Q: What does hybrid DFT (HSE06) give for an O$_{\mathrm{i}}$ center in monoclinic HfO$_{2}$ in P2$_{1}$/c (charge +1, spin 1/2, about C1 symmetry, nucleus: Hf with 7 O at 2.05 to 2.26 Å, 3.22 Å from the atom with the most spin) (remark: the isotropic part lacks core polarization)?
A: The ¹⁷⁷Hf principal hyperfine coupling constant (smallest in magnitude) is -4.95 MHz, the intermediate-magnitude principal value of the ¹⁷⁷Hf hyperfine tensor is -5.86 MHz and the largest-magnitude principal value of the ¹⁷⁷Hf hyperfine tensor is -6.34 MHz.